Simulation summary

## low-cristobalite SiO<sub>2</sub>(101) carrying 4.9 single (Q³) SiOH groups per 100 Å², reaction O-H* + InEt3 → O-InEt2* + C2H6 (first ligand exchange), in-plane supercell area of 1.63 nm²
transition-state theory on HSE06-D3(BJ)//r²SCAN+rVV10 with a ωB97M-V cluster correction results
remark: r2SCAN+rVV10 missed its lab check on barriers
log10(k/s⁻¹) from the adsorbed state at 100 °C: 4.3
log10(k/s⁻¹) from the adsorbed state at 200 °C: 6.0
log10(k/s⁻¹) from the adsorbed state at 300 °C: 7.2
log10(k/s⁻¹) from the adsorbed state at 400 °C: 8.0